| Crystal | Space group | System | Theory | Remark | Result |
|---|---|---|---|---|---|
| Ge2SiC | Pmn21 | (100) surface, 9.3 Å film | optB86b-vdW | - | near-Fermi-level density of states (DOS, window half-width ≈ 0.2 eV) 0.264 states/eV per atom |
| TaWMo | Fmm2 | (110) surface, 5.3 Å film | PBE | - | near-Fermi-level density of states (DOS, window half-width ≈ 0.2 eV) 1.087 states/eV per atom |
| orthorhombic CoCuGaAs | Pmn2₁, orthorhombic | (010) surface, 11.5 Å thick | PBEsol | - | near-Fermi-level density of states (DOS, window half-width ≈ 0.2 eV) 0.619 states/eV per atom |
| trigonal TaNbC | P3m1, trigonal | (112̄0) surface, 9.3 Å thick | PBE | - | near-Fermi-level density of states (DOS, window half-width ≈ 0.2 eV) 0.578 states/eV per atom |
| cubic In | Im3̄m, cubic | (110) surface, 13.5 Å thick | PBE+D3 | - | near-Fermi-level density of states (DOS, window half-width ≈ 0.2 eV) 0.529 states/eV per atom |
| CrB-type SrSi | Cmcm | - | PBE+rVV10L | - | near-Fermi-level density of states (DOS, window half-width ≈ 0.2 eV) 0.386 states/eV per atom |
| orthorhombic ordered W₀.₂Mo₀.₈ | Fmmm, orthorhombic | (010) surface, 4.4 Å thick | PBEsol | - | near-Fermi-level density of states (DOS, window half-width ≈ 0.2 eV) 1.008 states/eV per atom |
| rhombohedral VFeBr₆ | R3, rhombohedral | nanosheet, 1L nanosheet | WC | not the ground state | near-Fermi-level density of states (DOS, window half-width ≈ 0.2 eV) 1.492 states/eV per atom; spin polarisation of the electronic states near the Fermi level 14.92 %; maximum site-projected spin moment 3.659 μ_B |
| NbRu2Al | P4/mmm | (110) surface, 8.8 Å film | LDA | - | near-Fermi-level density of states (DOS, window half-width ≈ 0.2 eV) 0.589 states/eV per atom |
| rutile CrO₂ | - | (100) surface, 8.8 Å thick | PBEsol | - | near-Fermi-level density of states (DOS, window half-width ≈ 0.2 eV) 0.373 states/eV per atom; spin polarisation of the electronic states near the Fermi level 99.88 %; maximum site-projected spin moment 2.212 μ_B |
| monoclinic CoCu₄ | C2/m, monoclinic | - | PBEsol | - | near-Fermi-level density of states (DOS, window half-width ≈ 0.2 eV) 0.739 states/eV per atom; spin polarisation of the electronic states near the Fermi level -54.14 %; maximum site-projected spin moment 1.407 μ_B |
| In3AsSb2 | P-3m1 | (11-20) surface, 4.1 Å film | PBEsol | doubtful | near-Fermi-level density of states (DOS, window half-width ≈ 0.2 eV) 0.090 states/eV per atom |
| Al₂Cu | - | slab model of the (100) surface, roughly 13 Å in thickness, outermost Cu sites occupied by Ir | PBEsol | - | near-Fermi-level density of states (DOS, window half-width ≈ 0.2 eV) 0.387 states/eV per atom |
| orthorhombic HfNb₃N₄ | Imm2, orthorhombic | (100) surface, 4.5 Å thick | PBE | - | near-Fermi-level density of states (DOS, window half-width ≈ 0.2 eV) 0.683 states/eV per atom |
| hexagonal AuCd | P6̄m2, hexagonal | (112̄0) surface, 6.1 Å thick | PBEsol | doubtful | near-Fermi-level density of states (DOS, window half-width ≈ 0.2 eV) 0.318 states/eV per atom |
| cubic Pd | Fd3̄m, cubic | (001) surface, 4.8 Å thick | r²SCAN | - | near-Fermi-level density of states (DOS, window half-width ≈ 0.2 eV) 1.764 states/eV per atom |
| tetragonal MoGeSi | I4mm, tetragonal | (110) surface, 4.6 Å thick | revPBE | - | near-Fermi-level density of states (DOS, window half-width ≈ 0.2 eV) 0.665 states/eV per atom |
| trigonal NiZnSn₂ | P3̄m1, trigonal | (101̄0) surface, 10.8 Å thick | LDA | - | near-Fermi-level density of states (DOS, window half-width ≈ 0.2 eV) 0.452 states/eV per atom |
| HfZrNbN3 | I4mm | (110) surface, 6.7 Å film | r²SCAN | - | near-Fermi-level density of states (DOS, window half-width ≈ 0.2 eV) 0.448 states/eV per atom |
| orthorhombic Ir₂Pd₃ | Immm, orthorhombic | - | vdW-DF-cx | - | near-Fermi-level density of states (DOS, window half-width ≈ 0.2 eV) 1.356 states/eV per atom |
| orthorhombic Fe₃Pd | Cmmm, orthorhombic | (010) surface, 4.2 Å thick | WC | - | near-Fermi-level density of states (DOS, window half-width ≈ 0.2 eV) 0.854 states/eV per atom; spin polarisation of the electronic states near the Fermi level -61.83 %; maximum site-projected spin moment 2.923 μ_B |
| monoclinic SnIn | C2/m, monoclinic | (010) surface, 6.7 Å thick | PBEsol | doubtful | near-Fermi-level density of states (DOS, window half-width ≈ 0.2 eV) 0.509 states/eV per atom |
| 2H-TaS₂ | P6₃/mmc, hexagonal | - | PW91 | - | near-Fermi-level density of states (DOS, window half-width ≈ 0.2 eV) 0.748 states/eV per atom |
| rhombohedral ordered Zr₀.₅Ti₀.₅C | R3̄m, rhombohedral | (112̄0) surface, 4.8 Å thick | r²SCAN | - | near-Fermi-level density of states (DOS, window half-width ≈ 0.2 eV) 0.455 states/eV per atom |
| trigonal InGa₂Sb₂As | P3m1, trigonal | - | PBEsol | - | near-Fermi-level density of states (DOS, window half-width ≈ 0.2 eV) 0.084 states/eV per atom |
| BaMg2 | P63/mmc | (10-10) surface, 16.8 Å film | LDA | - | near-Fermi-level density of states (DOS, window half-width ≈ 0.2 eV) 0.887 states/eV per atom |
| orthorhombic PtPdGeSi | Pmc2₁, orthorhombic | - | r²SCAN | - | near-Fermi-level density of states (DOS, window half-width ≈ 0.2 eV) 0.264 states/eV per atom |
| monoclinic TaWS₄ | Cm, monoclinic | - | rev-vdW-DF2 | - | near-Fermi-level density of states (DOS, window half-width ≈ 0.2 eV) 0.395 states/eV per atom |
| MnCoPdNi | Pmm2 | - | PBE | - | near-Fermi-level density of states (DOS, window half-width ≈ 0.2 eV) 0.770 states/eV per atom; Fermi-surface average of vF 2.933 10⁵ m/s; spin polarisation of the electronic states near the Fermi level -55.71 %; maximum site-projected spin moment 3.478 μ_B |
| LaFeSi | - | slab model of the (100) surface, ~8 Å thick, indexed on the ordered crystal's axes | optB88-vdW | - | near-Fermi-level density of states (DOS, window half-width ≈ 0.2 eV) 1.180 states/eV per atom |
| L10 FePd | P4/mmm | (110) surface, 9.4 Å film | RPBE | - | near-Fermi-level density of states (DOS, window half-width ≈ 0.2 eV) 0.858 states/eV per atom; spin polarisation of the electronic states near the Fermi level -59.26 %; maximum site-projected spin moment 3.082 μ_B |
| trigonal PdAuSn₂ | P3̄m1, trigonal | - | LDA | - | near-Fermi-level density of states (DOS, window half-width ≈ 0.2 eV) 0.337 states/eV per atom; Fermi-surface average of vF 9.850 10⁵ m/s |